When SiH4 adsorbed on Si-terminated TaSi2(10-12) precovered with 15.7 F per nm² (1.53 nm² cell) is calculated with rev-vdW-DF2 (remark: the surface itself rearranges; the layer rearranges into a lower form than its reference; an adsorbed state may be short-lived; it may split as it lands; the layer has a lower arrangement that the search missed; the search may have missed a lower arrangement of the layer; may include a further rebuilding of the surface), the longest Si-H bond length within the adsorbate is 1.52 Å.